At the LAK + Landauer transport level, interstitial C at the asymmetric 48.9° Σ51 (1 -4 0)/(-10 -2 7) grain boundary in bcc Mo (site ranked 50 of 123 from the most stable by a learned potential, 0.81 solute atoms per nm²) (remark: the same calculation in r2SCAN missed its lab check on pure metals' clean boundaries) shows an added area-specific resistance vs. the undoped boundary of 0.031 fΩ m², a resistance–area product (RA) of 1.10 fΩ m², a mean electron reflectivity seen from the (1 -4 0) grain of 57.2 %, a mean electron reflectivity seen from the (-10 -2 7) grain of 55.1 % and a Landauer conductance per unit cross-sectional area of 0.5120 ×10¹⁵ S/m².
According to HSE06-D3(BJ)//r²SCAN+rVV10 with a CCSD(T) cluster correction, the etch step (*O)SiF3 + H2O(g) + H2O(g) → *OH + H2O(g) + SiF3(OH)(g) (H2O breaking the last Si-O back bond, with a second H2O as the proton's relay; once the site has reacted with 2 HF) on amorphous SiO2 with a surface OH concentration of 4.1 × 10¹⁴ cm⁻² (at the Si that starts bonded to F at 1.56, F at 1.57, F at 1.57 and O at 1.60 Å, whose 1.60 Å bond breaks, 1.45 nm² cell) (remark: not checked against measurements; one patch of a glass that a learned potential made; one site of one small amorphous model; the surface is metastable, as it has a lower form) has a combined adsorption energy E_ads of both molecules in the pre-reaction complex (negative if favourable) of -1.09 eV, an E_rxn (non-interacting products minus non-interacting reactants) of 0.19 eV, an adsorbed product complex energy with respect to the isolated reactants of -0.65 eV and an E(both gaseous products desorbed) − E(both adsorbed) of 0.84 eV.
According to LAK on r²SCAN geometries, an In atom (bonded to 5 O at 2.05 to 2.26 Å) (the lower in coupling of 2 such) in amorphous In-Ga-Zn oxide (In:Ga:Zn = 2:1:1) (defect-free, quenched sample 3) (remark: such values missed their lab check, which had only other elements; a learned potential made the glass) has a ¹¹⁵In quadrupole coupling C_Q (eQV_zz/h) of 174 MHz.
At the DD-r²SCAN level, interstitial Mo in monoclinic HfO2 (P21/c) (in its lowest form at each charge) (remark: not checked against measurements) shows a (2+/+) level relative to the valence band maximum of 4.16 eV, a shift per unit pressure of the (+2/+1) defect level measured from the valence band edge, ET − EV of 58 meV/GPa and a d(EC − ET)/dp, +2/+1 level of -50 meV/GPa.
According to optB88-vdW//rev-vdW-DF2, splitting of CH2NH2* into co-products CH2* and NH2* on the (0001) face of cobalt (remark: not checked against measurements) has a ΔE of reaction with adsorbates at infinite separation of -0.16 eV.
According to CCSD(T)//ωB97X-D3(BJ), the gas-phase dissociative electron attachment e⁻ + SiHFCl → SiFCl + H⁻ (remark: not checked against measurements) has a thermochemical onset at 0 K of 1.14 eV.
At the ωB97X-D3(BJ) level, gaseous MoCl(CO)5⁻ (singlet, anion of: pentacarbonylchloromolybdenum) shows a net Hirshfeld charge on the Mo atom of 0.17 e, a net Hirshfeld charge on the Cl atom of -0.46 e, a lowest net charge of one carbonyl ligand from Hirshfeld population analysis of -0.27 e and a most positive carbonyl ligand charge (Hirshfeld) of -0.11 e.
At the r²SCAN+rVV10 level, a t-ZrO2 (100) slab in vacuum (P42/nmc, 8 cation layers) (indexed on a 3.6 × 3.6 × 5.2 Å cell, with 3 NH3 taken up on each face per 37 Å² cell) (remark: the same calculation in HSE06 missed its lab check; some molecules are loosely bound and turn easily; sensitive to the arrangement of H; the k-mesh can miss a band edge) shows an ionization energy from the bulk VBM averaged over both surfaces of 5.57 eV.
At the r2SCAN meta-GGA level, an O atom (bonded to 1 In, 2 Ga and 1 Zn; 3.50 Å from the defect) at interstitial H (charge +1; as a hydroxyl; nearest metals In at 2.5 Å, In at 2.7 Å, Ga at 2.7 Å, Ga at 2.9 Å and In at 3.1 Å) in amorphous InGaZnO4 (remark: such values missed their lab check; a learned potential made the glass) shows a ¹⁷O QCC (C_Q) of 2.37 MHz and a quadrupole asymmetry parameter η of 0.49.
According to PBE0-D3(BJ)//ωB97X-D3(BJ), dissociative electron attachment to gas-phase ReOF3 yielding F⁻ and ReOF2 (remark: not checked against measurements) has a thermochemical onset at 0 K of 0.89 eV.
At the r²SCAN molecular dynamics level, the recoil ejection of H from the surface of NH2/NH-terminated amorphous Si3N4 after structural rearrangement (kick along the outward normal to the H atom, which has 1 H-N bond to the surface and is outermost, 1.16 nm² cell at 0 K, one trajectory after a recoil of 5.724 eV) (remark: a learned potential made the glass) shows a local moment μ_H (within atomic spheres, t = 1.74 fs) of 0.00 Bohr magnetons, a local moment μ_H (within atomic spheres, t = 4.16 fs) of 0.00 Bohr magnetons, a local moment μ_H (within atomic spheres, t = 8.98 fs) of 0.34 Bohr magnetons, a local moment μ_H (within atomic spheres, t = 16.58 fs) of 0.38 Bohr magnetons and a local moment μ_H (within atomic spheres, t = 24.5 fs) of 0.38 Bohr magnetons.
At the r2SCAN meta-GGA level, Ta-doped In2O3 (Ia-3, 9.5×10²⁰ cm⁻³, 3.12% of In sites substituted) (periodic array of neutral dopants, site beside 6 O, at the undoped r2SCAN lattice, site symmetry 2, no spin-orbit coupling) (remark: not checked against measurements; another form is close in energy, and other methods may prefer it) shows a mean energy of the second-lowest Ta d level in the conduction band (above the valence band edge) of 4.90 eV, a bottom of the second-lowest Ta d level in the conduction band (above the valence band edge) of 4.69 eV, a top of the second-lowest Ta d level in the conduction band (above the valence band edge) of 5.18 eV, a filling of the second-lowest Ta d level in the conduction band of 0.0 % and a share on Ta of the second-lowest Ta d level in the conduction band of 39 %.
At the RPBE level, a lone Al ad-atom on Ta(110) (remark: the same calculation in r2SCAN+rVV10 missed its lab check on metal adatoms) shows an adatom binding energy relative to the free atom (negative = bound) of -3.356 eV.
According to r²SCAN+rVV10, the reaction Mg-O + H2O → Mg-OH + H-O of one molecule with one Mg-O bond in amorphous-phase CaMgSi2O6 (at one 2.01 Å bond picked as typical, with the attacked Mg bonded to 6 O, and the leaving O to 1 Si, 2 Mg and 1 Ca at angles of 100°, 110° and 126° to the bond, with the molecule beside it, before it reacts) (remark: a learned potential made the glass; other bonds change too) has a distance between the attacked Mg and the leaving O of 2.00 Å, a Mg(attacked)–O(molecule) distance of 3.17 Å, a distance between the O of the molecule and the transferred H of 1.01 Å and a r(leaving O···transferred H) of 1.53 Å.
At the HSE06 hybrid DFT level, a Si dangling bond (backed by three Si, a centre of the Pb family) near the interface of nitrided-SiO2/Si(110) (1.0 Å into the Si from interface 2, Fermi level at the VBM of Si, against H2 molecules) (remark: one site in one model; not checked against measurements) shows a formation energy relative to the H-passivated site (q = +1) of 1.07 eV, a formation energy relative to the H-passivated site (q = 0) of 1.15 eV and a formation energy relative to the H-passivated site (q = -1) of 2.07 eV.
At the harmonic transition-state theory on rev-vdW-DF2 level, the reaction N2O* → N2* + O* on Cu(111) (remark: this method missed its lab check on barriers; the saddle is mainly another motion than the bond's breaking) shows a log10 of the forward rate coefficient in s⁻¹ at 200 °C of 8.3, a log10 of the forward rate coefficient in s⁻¹ at 300 °C of 8.7, a log10 of the forward rate coefficient in s⁻¹ at 400 °C of 9.0, a log10 of the reverse rate constant in s⁻¹ at 300 °C, per site at unit coverages of -9.4 and a log10 γ at 300 °C, γ = reaction probability per gas-surface collision of -4.2.
According to harmonic transition-state theory on optB88-vdW//rev-vdW-DF2, the dissociation of adsorbed BO into adsorbed B and O on Si-terminated TaSi2(10-12) (remark: the same calculation in rev-vdW-DF2 missed its lab check on barriers; the surface itself rearranges) has a log10 of the reverse rate constant in s⁻¹ at 300 °C, per site at unit coverages of 0.6.
At the HSE06-D3(BJ)//r²SCAN+rVV10 with a ωB97M-V cluster correction level, the etch step (*Si)2(*SiCl)Si• + IF5(g) → (*Si)2(*SiCl)SiF + IF4(g) (the dangling bond taking F from IF5) on Cl-terminated Si(100)-(2×1), one Cl per dimer atom (1.18 nm² cell) (remark: not checked against measurements; its electronic state is in doubt) shows a final-state energy before desorption, relative to the separated reactants of -2.18 eV and a reaction energy of the product desorption step of 0.36 eV.
According to ωB97M-V/SMD//B3LYP-D4, the first intermediate species in the splitting of the Si–O linkage of Si(OH)3–OSi(OSiH3)3 (a molecular cluster model of SiO2) by HF attack in water (3 further explicit waters, etchant at 1 mol/L, associative path; at this point: adduct) has a WBI of the Si–O bond to the leaving group of 0.66, a charge of the central Si in Knizia's intrinsic atomic orbital scheme of 1.92 e, a leaving O atom charge (IAO) of -1.02 e and a Wiberg bond order (WBO) of the new silicon–fluorine bond of 0.49.
According to harmonic transition-state theory on r²SCAN+rVV10//rev-vdW-DF2, MoN(PF3)* dissociation to Mo(PF3)* and N* on β-Mo2N(001) (Mo/N termination) (remark: the same calculation in rev-vdW-DF2 missed its lab check on barriers) has a log10 of the forward rate coefficient in s⁻¹ at 200 °C of 3.7, a log10 of the forward rate coefficient in s⁻¹ at 300 °C of 5.2, a log10 of the forward rate coefficient in s⁻¹ at 400 °C of 6.3 and a log10 of the reverse rate constant in s⁻¹ at 300 °C, per site at unit coverages of 9.0.
At the CCSD(T)//PBE0-D3(BJ) level, the gas-phase reaction Nb(NtBu)H3 → Nb(NtBu)H2 + H (remark: not checked against measurements) shows a reaction enthalpy for bond cleavage at 298 K of 303.4 kJ mol⁻¹.
At the r²SCAN+rVV10 level, wurtzite Al0.75Sc0.25N with Si on 4.17% of the cation sites and C on 4.17% of the anion sites (stress-free, one quasi-random Al34Sc12Si2C2N46 cell) shows a κ⊥ (static, perpendicular to c, fixed strain) of 9.26 and a c-axis static dielectric constant, strain-clamped of 12.52.
According to DFT-LDA, boron- and yttrium-codoped wurtzite AlN, with 8.33% and 8.33% of cation sites occupied, respectively (stress-free, one quasi-random Al40B4Y4N48 cell, single domain) (remark: the same calculation in r2SCAN+rVV10 missed its lab check) has a piezoelectric coefficient d33 of 8.2 pm/V, a piezoelectric coefficient d31 of -3.4 pm/V, a piezoelectric coefficient d15 of -4.4 pm/V and a d33,f piezo coefficient of a clamped thin film (c-axis direction) of 5.55 pm/V.
At the LAK on r²SCAN geometries level, an O atom (neighbours Ga at 1.95 Å (which has 4 O), Zn at 2.05 Å (4 O), Ga at 2.14 Å (3 O), Ga at 2.19 Å (5 O); 2.92 Å from the defect) at an O vacancy (charge 0; the missing O was bonded to 2 Ga and 1 Zn; nearest metals Ga at 1.5 Å, Ga at 1.8 Å, Ga at 3.2 Å, Zn at 3.3 Å and Zn at 3.4 Å) in amorphous multicomponent oxide with In, Ga and Zn cations in a mole ratio of 1:1:2 (remark: such values missed their lab check; a learned potential made the glass; includes a lasting rearrangement of the glass; the sign means little, as η is near 1) shows a ¹⁷O QCC (C_Q) of -1.67 MHz and a quadrupole asymmetry parameter η of 0.94.
According to rev-vdW-DF2, HfCp2Cl2 adsorbed on bare W(110) (coverage 0.88 per nm², intact) (remark: the same calculation in r2SCAN+rVV10 missed its lab check; at best metastable, as a reacted form is lower in r2SCAN+rVV10) has a binding energy to the surface (negative if bound) of -1.90 eV.
According to ωB97M-V//ωB97X-D3(BJ), the protolytic elimination of HF from TiF4 + HCOOH to form Ti(HCOO)F3 in the gas phase (remark: this method missed its lab check on transition metals' reaction enthalpies) has a heat of reaction ΔH at 298 K of 38.4 kJ mol⁻¹, a Gibbs free energy of reaction at 100 °C and 1 bar of 42.6 kJ mol⁻¹, a Gibbs free energy of reaction at 200 °C and 1 bar of 43.8 kJ mol⁻¹, a Gibbs free energy of reaction at 300 °C and 1 bar of 44.9 kJ mol⁻¹ and a Gibbs free energy of reaction at 400 °C and 1 bar of 45.9 kJ mol⁻¹.
According to r2SCAN meta-GGA, a C-on-O substitution (C_O) in cubic Sc2O3 (Ia-3, #206) (remark: this charge state isn't settled) has a C–O nearest-neighbour bond length for charge +4 of 1.31 Å, a distance of the C atom from the lattice site, charge +4 of 2.04 Å, a C–O nearest-neighbour bond length for charge +3 of 1.41 Å, a distance of the C atom from the lattice site, charge +3 of 1.96 Å, a C–O nearest-neighbour bond length for charge +2 of 1.34 Å and a distance of the C atom from the lattice site, charge +2 of 0.94 Å.
At the r2SCAN meta-GGA level, a Zn-on-Si substitution (Zn_Si) in sinoite (Si2ON2) shows an unpaired electron number in the q = -1 state of 1 and an unpaired electron number in the q = -2 state of 0.0.
At the RPBE + a wind-force scattering model level, the V solute–vacancy exchange jump into a neighboring Rh site of Rh (Fm-3m, #225) (2.69 Å jump with fractional vector 0, 0.5, 0.5) (remark: the same calculation in r2SCAN missed its lab check; not relaxed in its magnetic state; its sign is often wrong in transition metals) shows an electromigration wind-force coefficient K, Z*_wind × ρ, with j parallel to the jump vector (negative = force in the direction of electron flow) of 122 μΩ cm.
According to r²SCAN ΔSCF, an In atom (with a share of the trapped electrons; neighbours O at 2.06, 2.17, 2.30 and 2.39 Å; nearest metal In at 2.92 Å; 1.68 Å from the defect) at an O vacancy (charge 0; the missing O was bonded to 3 In and 1 Zn; nearest metals In at 1.7 Å, In at 1.8 Å, In at 2.7 Å, Zn at 2.7 Å and In at 3.6 Å) in amorphous multicomponent oxide with In, Ga and Zn cations in a mole ratio of 5:1:3 (remark: not checked against measurements; a learned potential made the glass) has a ΔBE(In 3d) relative to the In mean in the defect-free film of 0.03 eV.
According to r2SCAN meta-GGA, an O atom (bonded to 1 In, 1 Ga and 1 Zn; 2.72 Å from the defect) at an O vacancy holding one H (charge -1; as H on metal; the missing O was bonded to 2 In and 1 Zn; nearest metals In at 2.0 Å, Zn at 2.3 Å, In at 2.5 Å, Ga at 2.8 Å and Ga at 3.4 Å) in amorphous multicomponent oxide with In, Ga and Zn cations in a mole ratio of 3:2:1 (remark: such values missed their lab check; a learned potential made the glass; it may ionize in a larger cell; metals trap two of the electrons, and in HSE06 such forms are almost never as stable as charge +1) has a ¹⁷O QCC (C_Q) of 4.59 MHz and a quadrupole asymmetry parameter η of 0.61.
At the DFT (PBEsol) level, F_O in an amorphous-Ta2O5 stack with TiN(001) electrodes on both sides (2.0 Å from the electrode's outer plane at interface 1, at a site bonded to 2 Ta + 1 Ti, 8.6×10¹³ per cm²) (remark: one site in one model; includes another atom's leaving its site) shows an electron transfer to the electrode from the defect (QTAIM/Bader), number of electrons of 0.38 and a net atomic charge of F from Bader analysis of -0.77 e.